First-principles data

With rigid-ion Morse (force field), we obtain for the (110) surface of Ca4ZnO5 [I4/m] (21.1 Å film) a surface formation energy of 1.25 J/m2. With MACE-MPA-0 (machine-learned potential), we obtain for a neutral Si vacancy in fluorite-type CoSi2 [Fm-3m] (24-atom supercell, Co-rich conditions) an E_form of 1.50 eV. Calculations on a 2D slab of SnPt2S2Se4 [C2] (1-layer-thick film) with DFT (LDA) yield a valence band maximum below the vacuum level of 6.17 eV. Calculations on the (11-20) surface of WSiC2 [P63mc] (6.2 Å film) with DFT-PBE yield an electron work function of 4.72 eV. With DFT-PBE, we obtain for the Ti2PtNiSi2(010) surface [P21/m] (thickness t = 7.4 Å) an electron work function of 4.45 eV. With LAK, we obtain for Y2Sc4AlInN8 [P-1] (remark: doubtful: it includes the strain energy of another functional's geometry) a formation energy of -1.56 eV atom⁻¹. With DFT-PBE, we obtain for Al on the Co site in Na2CoSnO4 [C2/m] (substituted fraction x = 1/4) a total magnetic moment per cell of 8.074 μ_B and a maximum site-projected spin moment of 2.321 μ_B. With DFT-PBEsol, we obtain for Sn on the Bi site in ScBi2AlO6 [R-3] (substituted fraction x = 1/8) a total magnetic moment per cell of 0.997 μ_B and a maximum site-projected spin moment of 0.315 μ_B.